First-principles data

Ba5As2OSe (P4/mmm) was studied in DFT-LDA, where its hole mass (harmonic mean over directions) equals 0.244 m_e.

Within DFT (PBEsol), Ni₃CrS₆ (R3̄, #148) (constrained to the CrMn₃S₆ lattice) is found to have a mean distance to the nearest neighbour of 2.261 Å and a mean distance from the Ni site to its 6 nearest neighbours of 2.275 Å.

Sn₂YNaO₆ (P4/mmm, #123) was studied in r2SCAN+rVV10, where its theoretical smallest direct gap equals 3.325 eV.

Within r2SCAN meta-GGA, ReNb₈ (I4/mmm, #139) (16 GPa) is found to have a lattice constant a of 9.618 Å, a lattice constant c of 3.175 Å, a density of 10.51 g/cm³, a mean distance to the nearest neighbour of 2.743 Å, a shortest distance from Nb to its first shell of neighbours of 2.728 Å and a longest distance from Nb to its first shell of neighbours of 3.241 Å.